Simulation summary

With r2SCAN meta-GGA, we obtain for NaMo6Se6S2 (R-3) (remark: the magnetic order is undecided) a magnetization M of 0.06 μ_B/atom.